First-principles data

Crystal; Symmetry; System; Functional; Remark; Formation energy [eV]
Sr3Mg2Au4Ga2; P-3m1; neutral Sr vacancy (12-fold site), 33-atom cell, from the pure elements; GGA-PBEsol; -; 3.05
SnGeSi6; Amm2, No. 38; neutral germanium on the silicon site (GeSi) (next to 2 Ge and 2 Si), 64-atom supercell, elemental reference states; LDA; doubtful: it includes the strain energy of another functional's geometry; -0.12
Zn2Cd4S5Te; Cm, No. 8; neutral cadmium vacancy (VCd) (site 1 of 4), 24-atom supercell, elemental reference states; SevenNet-l3i5 (machine-learned potential); -; 2.72
SnMn2MgO6; R3, No. 146; neutral tin on the manganese site (SnMn) (site 1 of 2), 40-atom supercell, elemental reference states; r²SCAN; -; 1.02
Ga3InP3As; Amm2, No. 38; neutral arsenic vacancy (VAs), 32-atom supercell, elemental reference states; r2SCAN+D4; -; 3.91
Sr2YRh4Sb3; P-4m2; neutral Sr-on-Rh antisite (site 3 of 3), 30-atom cell, from the pure elements; r²SCAN; -; 2.95
ZrCuGa; Imm2; neutral Cu-on-Ga antisite, 24-atom cell, from the pure elements; GGA-PBEsol; -; 1.31
VW3S7Se; Pm, No. 6; neutral sulfur vacancy (Vac_S) (site 4 of 7), 24-atom supercell, elemental reference states; r2SCAN+D3(BJ); -; 3.54
SnPd5Se2; -; neutral selenium on the tin site (SeSn) in a sheet, 32-atom supercell, elemental reference states; r²SCAN; -; 2.40
CdK4Br6; R-3c, No. 167; neutral copper in an interstitial position (Cu_i), 44-atom supercell, elemental reference states; r²SCAN; -; 2.97
tetragonal AgCsCl2; -; neutral silver vacancy (VAg), 32-atom supercell, elemental reference states; r²SCAN; -; 0.97
ReCs2FBr5; I4mm, No. 107; neutral bromine vacancy (VBr) (site 1 of 2), 36-atom supercell, elemental reference states; GGA-PBEsol; not the ground state; 2.90
Pd4Hf3Mg; P4/mmm, No. 123; neutral nitrogen in an interstitial position (N_i), 32-atom supercell, elemental reference states; r2SCAN+rVV10; doubtful: it includes the strain energy of another functional's geometry; -2.10
ZrPbO3; Imma, No. 74; neutral oxygen vacancy (VO) (site 1 of 2), 30-atom supercell, elemental reference states; HSE; doubtful: the cells may differ in a second way, such as a distortion that only some of them made, so their differences needn't come from the stated change; 4.89
PdPt6Ru; P4/mmm, No. 123; neutral platinum vacancy (VPt) (next to 2 Pd, 8 Pt and 2 Ru), 32-atom supercell, elemental reference states; r²SCAN; -; 1.07
Ni3RuY4; P4/mmm, No. 123; neutral yttrium vacancy (VY) (next to 4 Ni and 4 Ru), 32-atom supercell, elemental reference states; PET-OMat-S (machine-learned potential); -; 3.42
GaInBP3; Imm2, No. 44; neutral indium self-interstitial (In_i), 30-atom supercell, elemental reference states; HSE; doubtful: it includes the strain energy of another functional's geometry; 1.80
Ga6InSb7; P1, No. 1; neutral gallium vacancy (VGa) (site 1 of 6), 28-atom supercell, elemental reference states; SOGGA; doubtful: it includes the strain energy of another functional's geometry; 2.04
In4AsSb3; Pm, No. 6; neutral arsenic vacancy (VAs), 32-atom supercell, elemental reference states; PET-OMat-S (machine-learned potential); -; 2.04
In6AlAs6Sb; R3m; neutral As-on-In antisite (site 3 of 6), 42-atom cell, from the pure elements; r²SCAN; -; 1.33
Cu3Ni; C2/m, No. 12; neutral helium in an interstitial position (He_i), 32-atom simulation cell, Cu-rich chemical potentials; HSE; doubtful: it includes the strain energy of another functional's geometry; 4.24
NiCo5Mn4; P4/mmm, No. 123; neutral nickel on the manganese site (NiMn) (14-fold site), 40-atom supercell, elemental reference states; r²SCAN; -; 0.49
Zn2HgSeTe2; P3m1, No. 156; neutral mercury on the zinc site (HgZn) (site 4 of 4), 36-atom supercell, elemental reference states; vdW-DF-cx; doubtful: it includes the strain energy of another functional's geometry; 0.42
GaCr4Nb; F-43m, No. 216; neutral chromium on the gallium site (CrGa), 24-atom supercell, elemental reference states; HSE; doubtful: it includes the strain energy of another functional's geometry; 1.31
La2CN3Cl; Cmmm, No. 65; neutral chlorine vacancy (VCl), 28-atom supercell, elemental reference states; HSE; -; 4.47
Zn6S5Se; C222, No. 21; neutral sulfur vacancy (VS) (site 2 of 3), 24-atom supercell, elemental reference states; GGA-PBEsol; -; 3.73
Ca2Cu3ZnGe4; P-4m2; neutral B interstitial, 30-atom cell, from the pure elements; r²SCAN; -; 2.57
Fe3CrTa2; R-3m, No. 166; neutral chromium vacancy (VCr), 24-atom supercell, elemental reference states; PET-OMat-S (machine-learned potential); -; 1.87
SnGaAg14; Amm2, No. 38; neutral silver vacancy (VAg) (site 4 of 7), 32-atom supercell, elemental reference states; GGA-PBEsol; -; 0.95
MgPb3S3Se; P1; neutral Pb vacancy (site 2 of 3), 32-atom cell, from the pure elements; AM05; doubtful: it includes the strain energy of another functional's geometry; 2.45
VMoSr4O8; Cmmm, No. 65; neutral oxygen vacancy (Vac_O) (next to 1 V), 28-atom supercell, elemental reference states; r²SCAN; -; 5.54
Ca2ScPt4Al3; P-4m2; neutral Al vacancy (8-fold site), 30-atom cell, from the pure elements; PET-OMAD-S (machine-learned potential); -; 2.21